Gd2GaGe in No. 38 by r2SCAN => L* 73, CIELAB a* 0.00, CIELAB yellow-blue coordinate b* 0.00, C* (CIELAB color) 0.00
Zr6PtGe2 in No. 189 by r2SCAN => L* 79, CIELAB a* -1, CIELAB yellow-blue coordinate b* 4, C* (CIELAB color) 4
NiCuAl2 in No. 225 by r2SCAN => L* 81, CIELAB a* -1, CIELAB yellow-blue coordinate b* -6, C* (CIELAB color) 6
HfTi2Pt9 in No. 123 by r2SCAN => L* 83, CIELAB a* -1, CIELAB yellow-blue coordinate b* 0.00, C* (CIELAB color) 1
Mn2CoGe in No. 123 by r2SCAN => L* 75, CIELAB a* 2, CIELAB yellow-blue coordinate b* 1, C* (CIELAB color) 2
ErFe2B2 in No. 139 by r2SCAN => L* 78, CIELAB a* -2, CIELAB yellow-blue coordinate b* 3, C* (CIELAB color) 4
Hf2Al4C5 in No. 166 by r2SCAN => L* 70, CIELAB a* -5, CIELAB yellow-blue coordinate b* 23, C* (CIELAB color) 24
YIr6Si4 in No. 187 by r2SCAN => L* 75, CIELAB a* 0.00, CIELAB yellow-blue coordinate b* 4, C* (CIELAB color) 4
MgNi7P2 in No. 139 by r2SCAN => L* 81, CIELAB a* 1, CIELAB yellow-blue coordinate b* 4, C* (CIELAB color) 4
Mg2HfAl5 in No. 139 by r2SCAN => L* 85, CIELAB a* 1, CIELAB yellow-blue coordinate b* -1, C* (CIELAB color) 1
YIrIn in No. 189 by r2SCAN => L* 73, CIELAB a* 3, CIELAB yellow-blue coordinate b* -6, C* (CIELAB color) 7
Mg2Cu2Zn in No. 15 by r2SCAN => L* 91, CIELAB a* 0.00, CIELAB yellow-blue coordinate b* 4, C* (CIELAB color) 4
β-HgS in No. 216 by r²SCAN+rVV10 => L* 59, CIELAB a* 1, CIELAB yellow-blue coordinate b* -5, C* (CIELAB color) 5
Ti2Rh5Ga in No. 55 by r2SCAN => L* 82, CIELAB a* 0.00, CIELAB yellow-blue coordinate b* -3, C* (CIELAB color) 3
Cu6AgAu5 in No. 65 by r2SCAN => L* 85, CIELAB a* 2, CIELAB yellow-blue coordinate b* 11, C* (CIELAB color) 11
NiSe in No. 166 by r²SCAN+rVV10 => L* 84, CIELAB a* -3, CIELAB yellow-blue coordinate b* 12, C* (CIELAB color) 13
ordered Mg2IrSn0.5Ge0.5 in No. 187 by r2SCAN => L* 75, CIELAB a* 1, CIELAB yellow-blue coordinate b* 5, C* (CIELAB color) 6
Ba6Bi2NS in Fm-3m by r²SCAN+rVV10 => L* 64, CIELAB a* 1, CIELAB yellow-blue coordinate b* -3, C* (CIELAB color) 3
Sc3Hf2NbN6 in C2/m by r2SCAN => L* 83, CIELAB a* -1, CIELAB yellow-blue coordinate b* 45, C* (CIELAB color) 45
Ta4Ru5Ga in No. 123 by r2SCAN => L* 77, CIELAB a* 0.00, CIELAB yellow-blue coordinate b* -3, C* (CIELAB color) 3
Ba3Mg3Al8 in Immm by r2SCAN => L* 82, CIELAB a* 1, CIELAB yellow-blue coordinate b* -3, C* (CIELAB color) 3
VMn2Ru3 in No. 123 by r2SCAN => L* 84, CIELAB a* -2, CIELAB yellow-blue coordinate b* 0.00, C* (CIELAB color) 2
CaCdPb in No. 189 by r2SCAN => L* 82, CIELAB a* 0.00, CIELAB yellow-blue coordinate b* 2, C* (CIELAB color) 2
RhSb in No. 62 by r2SCAN => L* 76, CIELAB a* 0.00, CIELAB yellow-blue coordinate b* 6, C* (CIELAB color) 7
Sc3RhPt2 in No. 65 by r2SCAN => L* 75, CIELAB a* 7, CIELAB yellow-blue coordinate b* 32, C* (CIELAB color) 33
Sr2Ni2Zn15 in R-3m by r2SCAN => L* 85, CIELAB a* 0.00, CIELAB yellow-blue coordinate b* 1, C* (CIELAB color) 1
AgBiSbS4 in No. 74 by r²SCAN+rVV10 => L* 64, CIELAB a* -1, CIELAB yellow-blue coordinate b* -7, C* (CIELAB color) 7
Ca12Ag6Sn in Im-3 by r2SCAN => L* 82, CIELAB a* -2, CIELAB yellow-blue coordinate b* 1, C* (CIELAB color) 3
W7Cr in No. 166 by r2SCAN => L* 80, CIELAB a* 0.00, CIELAB yellow-blue coordinate b* 2, C* (CIELAB color) 2
Sc4InC2As in No. 187 by r2SCAN => L* 76, CIELAB a* 0.00, CIELAB yellow-blue coordinate b* 7, C* (CIELAB color) 7
YIrIn4 in No. 51 by r2SCAN => L* 83, CIELAB a* -2, CIELAB yellow-blue coordinate b* 4, C* (CIELAB color) 4
CaLaMgIn in No. 216 by r2SCAN => L* 85, CIELAB a* -5, CIELAB yellow-blue coordinate b* 1, C* (CIELAB color) 5